Calculated properties

According to RPBE, diffusion of the interstitial N along the (112)[1-10] symmetric tilt grain boundary in C11b WSi2 (remark: not checked against measurements) has a segregation energy of the defect from the WSi2 lattice interior (negative = trapped at the boundary) of -1.28 eV.